Simulation summary

At the HSE06 level, Al₂In₂SbTe₃ [Imm2, No. 44] shows a computed band gap of 0.00 eV. At the HSE06 level, B₅N₂PAs₂ [R3m, No. 160] shows a computed band gap of 0.96 eV. At the sX-LDA level, CuBiSb [I4mm, No. 107] (remark: doubtful) shows a density of states within about 0.2 eV of the Fermi level of 0.357 states/eV per atom and a mean Fermi velocity of 11.57 10⁵ m/s. According to SevenNet-l3i5 (machine-learned potential), KAgHgS2 [C2/m] (+3% biaxial strain in the (010) plane) has an energy relative to the unstrained cell of 4.984 meV/atom and a mean in-plane stress, positive in tension of 0.862 GPa. At the r2SCAN level, In₅N₂Sb₃ [Imm2, No. 44] shows a volume of 25.7 Å³/atom. At the r2SCAN level, LuIn₃C₃ [P6₃/mmc, No. 194] shows an elastic constant C13 of 56.47 GPa, an elastic constant C33 of 188.3 GPa, an elastic constant C44 of 77.47 GPa, a Poisson's ratio (Hill average) of 0.229, a longitudinal speed of sound in a polycrystal of 5.313 km/s and a transverse speed of sound in a polycrystal of 3.148 km/s. At the r2SCAN level, Au₆In₅Bi [R32, No. 155] (+4.5% [1-100] uniaxial strain) shows a volume of 23.1 Å³/atom. At the r2SCAN level, Hf₂TiMo₉ [Immm, No. 71] shows a lattice constant a of 4.502 Å, a lattice constant b of 9.076 Å, a lattice constant c of 9.616 Å, a density of 10.72 g/cm³ and a mean distance to the nearest neighbour of 2.709 Å. According to HSE06+D3(BJ), Ta₂SnS₄Se₂ [P3m1, No. 156] has a volume of 20.5 Å³/atom. According to SevenNet-0 (machine-learned potential), V3Ru2 [P4/mmm] has a volume of 13.6 Å³/atom. Experiment gives unstrained SiC (α, hexagonal, P63mc) a hole mass of 1 m_e. At the PBEsol level, SiC [P3m1] (+2.25% shear strain between [11-20] and [0001]) shows a hole mass (harmonic mean over directions) of 0.603 m_e, a median energy of the optical transitions of 7.176 eV, an energy relative to the unstrained cell of 2.588 meV/atom and a shear stress of 3.560 GPa. According to PET-OMat-S (machine-learned potential), CrCo₂ [Cmcm, No. 63] (biaxially strained by +1% in the (001) plane) has an energy relative to the unstrained cell of 2.942 meV/atom and a mean in-plane stress, positive in tension of 4.327 GPa.